Calculated properties

compound, space group, case, functional, remark, result
InGaZnO4 in a low-density amorphous state at 5.53 g/cm³, -, "O atom (neighbours Ga at 1.89 Å (which has 4 O), Zn at 1.95 Å (4 O), In at 2.18 Å (5 O), Zn at 2.21 Å (4 O); 2.48 Å from the defect) at an O vacancy holding one H (charge +1; as H on metal; the missing O was bonded to 1 Ga and 2 Zn; nearest metals Zn at 2.1 Å, Ga at 2.2 Å, Zn at 2.5 Å, Zn at 3.3 Å and Ga at 3.8 Å)", LAK on r2SCAN geometries, such values missed their lab check; a learned potential made the glass; includes a lasting rearrangement of the glass, quadrupole coupling C_Q of ¹⁷O 2.64 MHz; field-gradient asymmetry η 0.79
pristine Mo(110), -, "H2 adsorbed on a full inhibitor layer of pyrrole (bound by pyrrole → C4H4N* + ½ H2; 4.6 per nm²), 1.54 nm² cell", RPBE//r2SCAN+rVV10, r2SCAN+rVV10 missed its lab check on layers' densities and losses, molecular adsorption energy (negative if bound) 0.04 eV
Cl-covered Ru(0001) (1.0 Cl atoms per nm² on the terrace), -, "etch step *Ru + *Cl → RuCl(g) (the Ru is an adatom, and takes Cl from the terrace), 1.01 nm² cell", RPBE//r2SCAN+rVV10, not checked against measurements, reaction energy (to the adsorbed product in its lowest form found) -0.34 eV
pristine Cu(111), -, "reaction [C2H5O]* + MoO2Cl2 → Cl* + [C2H5O]MoO2Cl at a full inhibitor layer of ethanol (bound by EtOH → C2H5O* + ½ H2; 4.7 per nm²), 1.48 nm² cell", r2SCAN+rVV10, not checked against measurements; a higher saddle may lie on the way, transition-state energy (relative to the separated reactants) -1.32 eV; activation barrier (from the adsorbed state) 0.71 eV
gas-phase reaction HN(CH3)2 + SiH(OSiH3)3 → H2 + Si(OSiH3)3(N(CH3)2), -, second reactant: a molecular model of a hydride; surface modeled: silica, transition-state theory with Eckart tunneling on ωB97M-V//ωB97X-D3(BJ), not checked against measurements, "log10 of the rate constant in cm³ molecule⁻¹ s⁻¹ (100 °C, high-pressure limit) -30.6; log10 of the rate constant in cm³ molecule⁻¹ s⁻¹ (200 °C, high-pressure limit) -27.5; log10 of the rate constant in cm³ molecule⁻¹ s⁻¹ (300 °C, high-pressure limit) -25.3; log10 of the rate constant in cm³ molecule⁻¹ s⁻¹ (400 °C, high-pressure limit) -23.8"
solid Rh(C15H23Si2)(cod) (C15H23Si2 has SMILES C[Si](C)(C)c1cc([Si](C)(C)C)[c-]2ccccc12), -, "molecular crystal, space group P21/c, 4 formula units per primitive cell, hypothetical packing copied from the Co analogue", rev-vdW-DF2, this method missed its lab check on differences between like compounds; this functional's sublimation energies depend on the pseudopotentials, static sublimation energy (no vibrations) 128.2 kJ/mol; sublimation enthalpy at 298 K (estimated as the static energy minus 2RT) 123.3 kJ/mol; energy to separate the crystal into unrelaxed molecules 145.8 kJ/mol; energy change of a free molecule on relaxing from its shape in the crystal -17.6 kJ/mol
bare (010) β-Ga2O3, -, surface Ga atom (bonded to 6 O; 1.5 Å below the surface's top heavy atom; one of 4 alike), r2SCAN ΔSCF on r2SCAN+rVV10 geometries, "its lab check passed, but had no case like this; the surface is metastable, as it has a lower form; its calibration, in a metal, may not carry over", "core-level Ga 2p3/2 binding energy (from the vacuum level, calibrated to one measured line) 1123.10 eV"
amorphous Ta2O5 with 4.7 OH/nm², -, "reaction [C2H5O]* + Ru(tmm)(CO)3 → [C2H5O]Ru(tmm)(CO)2* + CO (Ru(tmm)(CO)3 = tricarbonyl(trimethylenemethane)ruthenium) at a full inhibitor layer of ethanol (bound by EtOH + OH* → C2H5O* + H2O; 4.7 per nm²), 1.27 nm² cell", HSE06-D3(BJ)//r2SCAN+rVV10, not checked against measurements; one patch of a glass that a learned potential made; the slab has a lower form, reaction energy (from the separated reactants to the separated products) 1.70 eV
"self-trapped holes (peroxide, charge state +2) in amorphous In-Zn-O (In:Zn = 2:1)", -, "on atoms within a few Å of an O site at the top of the valence band, originally bonded to Zn at 1.88 Å, Zn at 1.90 Å, In at 2.05 Å", HISS, "a learned potential made the glass; not checked against measurements, and a related check on crystals missed; one site in one model", transition level below conduction band (+2/0) 1.53 eV; transition level above valence band (+2/0) 1.25 eV
gas-phase reaction CH3C(CH2)CCH → CH2C(CH2)CCH + H, -, -, PBE0-D3(BJ), not checked against measurements, reaction enthalpy at 298 K 357.3 kJ/mol; reaction entropy at 298 K and 1 bar 108 J/(mol K)
the gas-phase ligand exchange Ru(C2H5)Cp(CO)2 + Al(CH3)3 → Ru(CH3)Cp(CO)2 + Al(C2H5)(CH3)2, -, -, transition-state theory with Eckart tunneling on r2SCAN-D4//ωB97X-D3(BJ), not checked against measurements; a lower saddle may exist, "log10 of the rate constant in cm³ molecule⁻¹ s⁻¹ (100 °C, high-pressure limit) -34.1; log10 of the rate constant in cm³ molecule⁻¹ s⁻¹ (200 °C, high-pressure limit) -30.3; log10 of the rate constant in cm³ molecule⁻¹ s⁻¹ (300 °C, high-pressure limit) -27.8; log10 of the rate constant in cm³ molecule⁻¹ s⁻¹ (400 °C, high-pressure limit) -26.0"
reaction 3 Rh(acac)(CO)2(g) + 8 SiH2I2(g) → Rh3Si4(s) + 4 SiI4(g) + 3 CH3CCH(g) + 3 CH2CO(g) + 6 CO(g) + 13/2 H2(g) + 3 H2O(g), -, acac: acetylacetonate, RPBE//rev-vdW-DF2, "this method missed its lab check, putting depositions too far uphill", electronic reaction energy 7.56 eV; reaction free energy with each gas at 1 bar (200 °C) -2.64 eV; reaction free energy with each gas at 1 bar (300 °C) -4.56 eV; reaction free energy with each gas at 1 bar (400 °C) -6.47 eV
a-SiO2/a-InGaZnO4 interface with a nearby oxygen vacancy, -, 2.2 Å into the amorphous InGaZnO4 from interface 2, TASK, one site in one model; shallow levels aren't counted; the defect moves or rebonds away from this site; a lower structure may be missing, stable charge with the Fermi level at the VBM of amorphous InGaZnO4 2 e; stable charge with the Fermi level at the CBM of amorphous InGaZnO4 0.00 e
a-InGaZnO (In:Ga:Zn = 2:1:1), -, "O atom (bonded to 2 In and 1 Zn; 3.15 Å from the defect) at an O vacancy (charge 0; the missing O was bonded to 3 In and 1 Zn; nearest metals Zn at 1.7 Å, In at 1.8 Å, In at 2.2 Å, In at 2.6 Å and Zn at 3.5 Å)", LAK on r2SCAN geometries, such values missed their lab check; a learned potential made the glass, quadrupole coupling C_Q of ¹⁷O 5.96 MHz
clean Ge(001)-(2×1), -, "reaction SiH4(g) → SiH3* + H* (dissociative adsorption; SiH3 goes to the Sn atom and H to the Ge atom) at the two atoms of one dimer (bare Ge and bare Sn), 2.56 nm² cell", r2SCAN+rVV10, not checked against measurements, "adsorption energy before reaction (negative if bound) -0.34 eV; reaction energy (from the separated reactants to the product, at the best site found) -1.21 eV"
pair of neutral V and Cs atoms in vacuum, -, "lowest electronic state found, the interaction energy over the bare nuclei's repulsion", scalar-relativistic r2SCAN, not checked against measurements, screening function (0.3 Å apart) 0.131; screening function (0.35 Å apart) 0.104; screening function (0.4 Å apart) 0.0836; screening function (0.45 Å apart) 0.0682; screening function (0.5 Å apart) 0.0552; screening function (0.6 Å apart) 0.0361
free-standing (011) slab of monoclinic (P21/c) ZrO2 with 8 cation layers, -, with 1 × (3 O replaced by 2 N) on each face per 38 Å² cell, HSE06 on r2SCAN+rVV10 geometries, not checked against measurements, "surface energy (mean of both faces, relative to the crystal and free NH3 and H2O at 0 K) 3.42 J/m2; energy relative to the bulk monoclinic (P21/c) phase and free NH3 and H2O at 0 K 1012.0 meV per cation; energy change from the bare film (per 3 O replaced by 2 N, taking up NH3 and giving off H2O, negative if favorable) 4.578 eV; magnitude of the difference between its faces' vacuum levels 0.00 eV; change in ionisation energy from the bare film (from the bulk band edge, mean of both faces) -0.52 eV"
2H-Se2W, P63/mmc, "gold in an interstitial position (Au_i), with the pure elements as reservoirs", rev-vdW-DF2 with HSE06 band edges, a lower state may be missing; not checked against measurements, formation energy with Fermi level in mid gap 2.90 eV; most stable charge with Fermi level in mid gap 1 e
pristine Pt(111), -, "reaction Ru(chd)(CO)3 → RuC9H8O3* (in which its Ru-C bond parts; Ru(chd)(CO)3 = tricarbonyl(1,3-cyclohexadiene)ruthenium), 1.07 nm² cell", rev-vdW-DF2//r2SCAN+rVV10, not checked against measurements; its electronic state is in doubt, reaction energy (from the separated reactants to the adsorbed products) -2.33 eV
clean Si(100)-p(2×2) with buckled dimers, -, "surface Si atom (bonded to 3 Si, and to C of the adsorbate; 0.4 Å below the adsorbate-free surface's top heavy atom) beside intact adsorbed acetic acid, coverage 0.85 per nm²", HSE06 ΔSCF on r2SCAN+rVV10 geometries, -, "core-level Si 2p3/2 binding energy (from the vacuum level of the adsorbate-free surface, calibrated to one measured line) 104.20 eV; core-level Si 2p3/2 binding-energy shift (relative to the substrate's own line) -0.09 eV"
single Re atom on freestanding monolayer h-BN with a tetravacancy (one N and its three nearest neighbours missing), -, -, r2SCAN+rVV10, "not checked against measurements; the atom falls into the opening, which then holds it; leaving the opening costs more", barrier to pass through the sheet from where it lands 0.00 eV
gaseous MoCl(OH), -, name: chloro(hydroxo)molybdenum, ωB97X-D3(BJ), -, Mo-Cl distance 2.286 Å; Mo-O distance 1.892 Å; Cl-Mo-O angle 135 degrees
"Si(SiH3)3-F + OH⁻ (Si-F cleavage in water, cluster model of halogen-etched Si)", -, "3 further explicit waters, etchant at 1 mol/L, associative path", ωB97M-V/SMD//B3LYP-D4, "this method missed its lab check; rough, as its top isn't a saddle", "Gibbs energy barrier at 25 °C (largest rise from the reactants or any minimum reached first) 19.3 kJ/mol; log10 of the Eyring rate per bond in s⁻¹ (25 °C, 1 mol/L of etchant) 9.4"
amorphous In-Ga-O with In:Ga = 1:1, -, "9 non-hydroxyl O atoms (those within 4 Å of the defect) at interstitial H (charge -1; as a hydroxyl; nearest metals Ga at 2.3 Å, In at 2.5 Å, In at 2.7 Å, In at 2.7 Å and In at 2.9 Å)", r2SCAN, "not checked against measurements; a learned potential made the glass; metals trap two of the electrons, and in HSE06 such forms are almost never as stable as charge +1; without the cell's charged background, about 0.2 eV higher per unit of positive charge", mean initial-state O 1s binding-energy shift (relative to the same atoms without the defect) -0.07 eV
nitrogen vacancy near the Si2N2O/Si(001) interface, -, "1.7 Å into the amorphous Si2N2O from interface 2, at a site bonded to 3 Si", r2SCAN, one site in one model; shallow levels aren't counted; a nearby site is lower; a lower state of another sort isn't counted, stable charge with the Fermi level at the VBM of Si 1 e; stable charge with the Fermi level at the CBM of Si 0.00 e
CH3N(CH3)CH2CHN(C)CH3 adsorbed on the Al/Co-terminated CoAl(110) surface, -, -, rev-vdW-DF2, -, shortest bond from adsorbate C to surface Co 1.77 Å; shortest bond from adsorbate C to surface Al 2.44 Å; shortest bond from adsorbate N to surface Al 2.21 Å; longest C-N bond length within the adsorbate 1.48 Å; C-C bond length within the adsorbate 1.52 Å
O-decorated Σ3 (111)[1-10] STGB of BCC W, -, "interstitial, 1.44 solute atoms per nm²", PBEsol + SOC + Landauer transport, the same calculation in r2SCAN missed its lab check on pure metals' clean boundaries; may not be converged, specific resistance added to the clean boundary's -0.050 fΩ m²; specific resistance 1.39 fΩ m²; mean electron reflection probability 52.3 %; Landauer conductance per area 0.3764 ×10¹⁵ S/m²
CH3CCC(CH3)O(a) → CH3CCCCH3(a) + O(a) on the Al-terminated (100) face of RuAl, -, -, rev-vdW-DF2, this method missed its lab check, activation barrier from the adsorbed reactant 0.96 eV; energy of the transition state relative to the gas-phase reactant -1.98 eV
CF3C(O)CC(CF)O_ads → CC(O)CC(CF3)O_ads + F_ads on aluminum-terminated theta-phase CuAl2(001), -, -, RPBE//rev-vdW-DF2, the surface itself rearranges, activation barrier from the adsorbed reactant 0.30 eV
a-HfO2 with 6.7 F/nm², -, "reaction Hf(C2H5)* + F* + Zn(C2H5)2(g) → Hf(C2H5)2* + ZnF(C2H5)(g) at a top Hf atom (originally bonded to 5 F and 1 O), 1.19 nm² cell", ωB97M-V//r2SCAN+rVV10, "not checked against measurements; a state may be metastable; one patch of a glass that a learned potential made; the surface is metastable, as it has a lower form", reaction energy of the ligand's uptake 1.38 eV
"lithium- and tantalum-codoped wurtzite GaN, with 12.5% and 12.5% of cation sites occupied, respectively", -, "stress-free, one quasi-random Ga36Li6Ta6N48 cell", PBEsol, not checked against measurements, lattice constant a 3.252 Å; lattice constant c 5.095 Å
NTa2, P-31m, "O bound to the N vacancy, the lowest of the inequivalent N sites, O next to 6 Ta, including the vacancy's formation, O taken from O2 gas, removed N referred to the pure element", PBEsol on rescaled r2SCAN geometries, not checked against measurements, solution energy (without zero-point energy) -0.17 eV; solution energy (with zero-point energy from r2SCAN) -0.14 eV